DFT results

CaZnO2 (calcium zinc oxide) (R-3m) (R3m order with 50% unlike pairs) was studied in DFT-r2SCAN, where its energy measured from that of the R-3m ordering with an unlike-pair fraction of 25% equals -9.931 meV per atom. MgZnO2 (R-3m) (R-3m order with 12% unlike pairs) was studied in MACE-MPA-0+D3(BJ) (machine-learned potential), where its energy measured from that of the R-3m ordering with an unlike-pair fraction of 25% equals -1.882 meV per atom. Within DFT (LDA), TaNbCN (R-3m) (R-3m order with 12% unlike pairs) (remark: doubtful: it includes the strain energy of another functional's geometry) is found to have an energy measured from that of the R-3m ordering with an unlike-pair fraction of 25% of 1.571 meV per atom.